DFT results

## W2S3Te (C2/m), two-dimensional crystal, 3 monolayers
HSE06+D3(BJ) results
calculated band gap: 1.27 eV